rhombohedral S, pressure: 1.5 GPa by HLE17 -> hole eff. mass (directional harmonic avg.) 2.937 mₑ
IrCuC4 (space group Cmmm) by vdW-DF -> mean atomic volume 12 Å^3/atom
C12H12N2Te2 (space group P-1), at 2 GPa by LDA -> computed smallest direct gap 1.034 eV
BaFe4O7 (space group P63/m) by HSE06 (remark: not the ground state) -> largest on-site spin moment 4.208 μ_B
FeRhPt (space group I4mm), [001]–[100] shear strain: +1.2% by r²SCAN+SOC (remark: not the ground state) -> magnetic moment per atom 1.4 Bohr magnetons per atom
Ti3RuZn2 (space group P4/mmm) by PBEsol -> elastic tensor component C33 180.8 GPa, elastic tensor component C44 89.24 GPa, Poisson's ratio from the Hill-averaged bulk and shear moduli 0.297, longitudinal wave velocity of the polycrystalline aggregate 5.944 km s⁻¹, aggregate shear-wave velocity V_S 3.193 km s⁻¹, Θ_D (elastic) 434.1 K
Zr2IrRu3 (space group R-3m), biaxially strained by -0.75% in the (0001) plane by WC (remark: doubtful: the average over energy may be far from the value at the Fermi level itself, and can even change the other way) -> density of states N(E) averaged over approximately E_F ± 0.2 eV 1.107 states/eV per atom
LaAuCdAs2 (space group P3m1) by HSE06 -> mean atomic volume 24 Å^3/atom
ordered Sn0.6Si0.4 (space group R-3m), pressure: 0.5 GPa by PBEsol -> density of states N(E) averaged over approximately E_F ± 0.2 eV 0.071 states/eV per atom
NbMoSi2C4 (space group P3m1), P3m1 chemical order, 10% hetero-pairs by r2SCAN (remark: doubtful: the average over energy may be far from the value at the Fermi level itself, and can even change the other way) -> density of states N(E) averaged over approximately E_F ± 0.4 eV 0.375 states/eV per atom
CsTlMg2Sb2 (space group P-3m1) by HSE06 -> computed VBM–CBM gap 0.5 eV
RbCuF6 (space group R-3) by LDA (remark: doubtful) -> hole eff. mass (directional harmonic avg.) 5.629 mₑ
SmAg2Zn (space group R-3m) by HSE06 -> magnetic moment per atom 1.5 Bohr magnetons per atom
GeSi2O6 (space group C222), ε_biax = +1.6% in the (001) plane, all other strains zero by HSE06@PBE -> computed smallest direct gap 6.545 eV
RuZrNbN2 (space group R3m) by SG4 -> E_form -0.9 eV/atom
Nb2Co3Si (space group P63/mmc) by PET-OMat-S (machine-learned potential) -> bulk elastic modulus 204 GPa
FeNbGe2 (space group Pmmn), moments alternating up-down-up-down by PBEsol -> magnetic moment per atom 0.0 Bohr magnetons per atom
B1 CrC, biaxially strained by -3% in the (001) plane by MACE-MPA-0 (machine-learned potential) -> total energy per atom referenced to zero strain 33.23 meV/atom, direction-averaged in-plane stress σ_ip (positive for tension) -24.74 GPa
C28H20N2O2S2 (space group P2_1/c), pressure: 0.5 GPa by DD-r²SCANH -> computed smallest direct gap 2.733 eV
RbNbP2O8 (space group C2/m) by PBEsol+U -> computed VBM–CBM gap 2.8 eV
MnFeCo3Ni3 (space group C2/m) by HSE06 -> computed VBM–CBM gap 0.0 eV
SrZrTeO6 (space group P312) by MACE-MPA-0 (machine-learned potential) -> lowest zone-center optical phonon frequency (negative if imaginary) 93.19 1/cm
CaIn2O4 (space group I4/mmm) by TASK -> electron effective mass 0.28 mₑ
ordered Mg0.2Cd0.8S0.2Te0.8 (space group I-4m2), with the lattice vectors of MgHg4STe4 by PBEsol -> average nearest-neighbor distance ⟨d_NN⟩ 2.740 Å, Cd-site bond length averaged over the 4 nearest neighbours 2.758 Å